At the HSE06 level, the N_{Ge}-S_{Ge} associate in diamond-cubic Ge (at the experimental lattice parameters, charge state +1, C_3v symmetry) shows an average N–Ge bond length (3 bonds of the defect N, 64-site supercell, single k-point) of 1.938 Å and an average S–Ge bond length (3 bonds of the defect S, 64-site supercell, single k-point) of 2.397 Å.
According to HSE06, Ga_{Ti} in rutile (TiO2) (charge +1, spin 1, about Cs symmetry, nucleus: Ti with 6 O at 1.84 to 2.13 Å, 2.13 Å from the atom with the most spin, mean of 2 alike) has a principal titanium-47 hyperfine parameter closest to zero of 1.31 MHz, a principal titanium-47 hyperfine parameter of intermediate magnitude of 1.51 MHz, a largest-magnitude principal value of the ⁴⁷Ti hyperfine tensor of 1.60 MHz and a core spin-polarisation contribution to the ⁴⁷Ti Fermi contact term of -0.52 MHz.
At the r²SCAN level, a Ga atom (bonded to 4 O; 3.37 Å from the defect) at interstitial H (charge +1; as a hydroxyl; nearest metals Zn at 2.5 Å, In at 2.6 Å, Ga at 2.6 Å, In at 3.3 Å and Ga at 3.4 Å) in a-In–Ga–Zn–O with cation ratio In:Ga:Zn = 4:2:3 (remark: such values missed their lab check; a learned potential made the glass; includes a lasting rearrangement of the glass) shows a ⁷¹Ga C_Q of -21.5 MHz and a quadrupolar asymmetry parameter η_Q of 0.74.
According to harmonic transition-state theory on optB88-vdW//rev-vdW-DF2, the elementary step MoF2* → MoF* + F* on C-covered Mo(110) with 10.7 preadsorbed C atoms per nm² (in-plane cell area 1.12 nm²) (remark: the same calculation in rev-vdW-DF2 missed its lab check on clean surfaces' barriers; the surface itself rearranges; the layer rearranges into a lower form than its reference; the layer has a lower arrangement that the search missed; the layer rearranges into a higher form than its reference, and a lower one may exist; may include a further rebuilding of the surface; the saddle is mainly another motion than the bond's breaking) has a log₁₀(k_−1/s⁻¹), reverse step, per site with θ = 1 for each reacting adsorbate, T = 300 °C of 11.5.
According to RPBE//r2SCAN+rVV10, the reaction S(surface) + 1/2 Cl2(g) → Cl(surface) + 1/2 S2(g) on monolayer MoS2, after replacing 11.5 S per nm² by Cl (1.40 nm² cell) (remark: not checked against measurements) has an average reaction energy from zero to this coverage of 1.05 eV.
At the PBEsol level, the head-to-tail 90° domain wall on (101) in polar orthorhombic (Pca21) HfO2 (a twin that exchanges a and c, by the operation (c,b,a)) (remark: not checked against measurements) shows a domain wall formation energy per unit area of 405.8 mJ/m², a barrier for the whole wall to move one step, with oxygen staying in its cation tetrahedron of 191.6 mJ/m² and a change of P across the DW, with O remaining inside its cation tetrahedron of 75.5 μC/cm².
According to r2SCAN on r2SCAN+rVV10 geometries, a slab model of the orthorhombic Pbcn ZrO2 (111) surface (free-standing, 5 cation layers) (indexing cell 5.0 Å × 5.6 Å × 5.2 Å, H2O uptake of 2 per 48 Å² per side) (remark: not checked against measurements) has an energy of the uncleaved crystal above the bulk monoclinic phase (space group P21/c) of 125.9 meV per cation.
According to rev-vdW-DF2, Al(CH3CH(CH2)CH3)2(2,4-pentanedionate) adsorbed on a (110)-oriented IrAl substrate with a mixed Al/Ir terminating layer (acac: acetylacetonate) (remark: this method missed its lab check on binding energies) has a harmonic ΔG_ads at 200 °C, 10 Pa of -0.26 eV, a harmonic ΔG_ads at 300 °C, 10 Pa of 0.10 eV and a harmonic ΔG_ads at 400 °C, 10 Pa of 0.47 eV.
According to r2SCAN+rVV10, a cluster of 3 tungsten atoms on the (100) face of silicon (2×1 reconstruction), with one NH2 and one H coadsorbed on every dimer and all NH2 lined up on one side of the row (putative ground state, reactive adsorption included) (remark: an atom lies within the surface; it reacts with the surface, and a lower structure may well be missing) has a minimum W-W interatomic distance in the cluster of 2.40 Å, a minimum distance to surface H atoms of 1.79 Å, a Hirshfeld net spin population N↑ − N↓ of the cluster of 0.0 Bohr magnetons and an E_adh, frozen free-cluster reference (positive = bound) of 10.46 eV.
According to r2SCAN+rVV10, TiO2 (brookite, 16 f.u.) with Nd-for-Ti substitution (×2) and O vacancy (×1) (lowest-energy configuration found, zero stress) (remark: this method missed its lab check; the rutile cell is partly reconstructed; the rutile cell can't hold a distortion that may lower it; the brookite cell is partly reconstructed; these methods wrongly put other TiO2 phases below rutile; the brookite cell's phonons weren't tested) has a relative energy (rutile = 0) of -54.2 meV per formula unit.
According to a collision-limit estimate on CCSD(T)//PBE0-D3(BJ), the gas-phase reaction Ti(CF3)(OMe)3 → Ti(OMe)3 + CF3 (remark: not checked against measurements) has a log10 of an upper bound on the high-pressure rate constant in s⁻¹ at 200 °C of -7.9, a log10 of an upper bound on the high-pressure rate constant in s⁻¹ at 300 °C of -2.8 and a log10 of an upper bound on the high-pressure rate constant in s⁻¹ at 400 °C of 0.7.
According to ωB97M-V//ωB97X-D3(BJ), gaseous GeH2F2 (name: difluorogermane) (remark: not checked against measurements) has an IE_ad of 12.15 eV, an adiabatic electron affinity E_ea of 0.17 eV and an anion vertical detachment energy of 2.47 eV.